Computed values

amorphous Ti0.6Ga0.4O1.1N0.47 on GaN by r2SCAN with hybrid band edges (remark: a learned potential made the glass) => hole barrier -0.02 eV
crystalline Ru3Al on amorphous HfO2, interfacial oxygen 4.5 nm⁻² by r2SCAN with HSE06 band edges (remark: a learned potential made the glass; doubtful) => hole barrier 3.209 eV
crystalline Cu3W on amorphous HfO2, interfacial oxygen 4.5 nm⁻² by r2SCAN with HSE06 band edges (remark: a learned potential made the glass; doubtful) => hole barrier 3.242 eV
amorphous Y0.8Si0.2O1.37N0.15 on GaN by r2SCAN with hybrid band edges (remark: a learned potential made the glass) => hole barrier 0.145 eV
crystalline HfMoC2 on amorphous ZrO2 by r2SCAN with HSE06 band edges (remark: a learned potential made the glass; doubtful) => hole barrier 3.822 eV
HfPt on amorphous Al2O3 by r2SCAN with HSE06 band edges (remark: a learned potential made the glass; doubtful) => hole barrier 4.421 eV
amorphous Hf0.6Si0.4O1.71N0.19 on 4H-SiC by r2SCAN with hybrid band edges (remark: a learned potential made the glass) => hole barrier 1.764 eV
Sr3Tc on amorphous SiO2 by r2SCAN with HSE06 band edges (remark: a learned potential made the glass; doubtful) => hole barrier 6.393 eV
largely disordered Ni3Ba on amorphous ZrO2 with 4.5 O/nm² between them by r2SCAN with HSE06 band edges (remark: a learned potential made the glass; doubtful) => hole barrier 4.161 eV
Ni3La on amorphous SiO2 by r2SCAN with HSE06 band edges (remark: a learned potential made the glass; doubtful) => hole barrier 5.89 eV
Ti3Nb on amorphous HfSiO4 by r2SCAN with HSE06 band edges (remark: a learned potential made the glass; doubtful) => hole barrier 4.773 eV
Ru on amorphous SiO2 by r2SCAN with HSE06 band edges (remark: a learned potential made the glass; doubtful) => hole barrier 4.824 eV